Q: What does GGA-PBEsol give for the (10-11) surface of PtAg (R-3m) (4.8 Å film)?
A: The WF is 5.14 eV.

Task: estimate the r2SCAN+SOC result for the (11-20) surface of ZrTa3Al2C2 (P3m1) (7.8 Å film).
Answer: mean density of states in a window of roughly ±0.2 eV centred on EF 0.485 states/eV per atom